{"compound": "SrAu2SiSe4", "space_group": "I222", "system": "(100) surface, 13.1 Å film", "method": "PBEsol+D3", "remark": "doubtful: it includes the strain energy of another functional's geometry", "specific surface energy [J/m^2]": 0.79}
{"compound": "Rh5AgIn4", "space_group": "P4/mmm", "system": "(101) surface, 6.2 Å film", "method": "DFT (r2SCAN)", "specific surface energy [J/m^2]": 1.90}
{"compound": "Sn4CdSe5", "space_group": "I4/mmm", "system": "(100) face, 8.4 Å thin film", "method": "SCAN+rVV10", "remark": "doubtful: it includes the strain energy of another functional's geometry", "specific surface energy [J/m^2]": 0.28}
{"compound": "NbTi2C2N", "space_group": "I4mm", "system": "(110) face, 13.0 Å thin film", "method": "PET-OMat-S (machine-learned potential)", "specific surface energy [J/m^2]": 1.19}